Calculated properties

α-cristobalite SiO2(101) surface with 4.9 single silanol groups/nm², reaction O-Si(SiCl3)Cl2* + NH3 → O-SiCl2(NH2)* + SiHCl3 (co-reactant's ligand exchange; following O-H* + Si2Cl6 → O-Si(SiCl3)Cl2* + HCl; the grafted Si is bonded to one O of the surface; SiCl3 = trichlorosilyl), in-plane supercell area of 1.63 nm² | RPBE//r2SCAN+rVV10 (remark: r2SCAN+rVV10 missed its lab check on barriers) | barrier height ΔE‡ referenced to the adsorbed reactant state 1.09 eV | energy of the activated complex with the isolated reactants taken as zero 0.97 eV | E(TS) − E(adsorbed products) 1.43 eV
Ge(100) 2×1 with both atoms of every dimer bearing one H, etch step (*Ge)2GeBr2 + Br(g) → (*Ge)GeBr3 + *Ge• (Br• breaking the Ge-Ge back bond; once the site has reacted with 1 HBr), surface area of 1.28 nm² per cell | r2SCAN+rVV10 (remark: this method missed its lab check on barriers; a barrierless path may exist; its electronic state is in doubt; semilocal DFT tends to lower or remove radicals' barriers; the path was followed in a higher electronic state; the saddle covers only part of the step) | intrinsic barrier from the adsorbed state 0.02 eV | Ea,reverse relative to an intermediate 0.22 eV | overall activation energy, taken as the largest climb from any state to a later one 0.02 eV